1. Al(CH3CH(CH2)CH3)(iPr-amd) adsorbed on Al-terminated θ-CuAl2(001), iPr-amd: N,N'-diisopropylacetamidinate: rev-vdW-DF2 nearest-neighbour distance from adsorbate Al to surface Al 2.57 angstrom, nearest surface Al distance from adsorbate C 2.10 angstrom, nearest surface Al distance from adsorbate N 2.01 angstrom, longest intra-adsorbate Al-C bond length 2.52 angstrom, longest C-C bond length in the adsorbate 1.54 angstrom, longest intra-adsorbate Al-N bond length 1.99 angstrom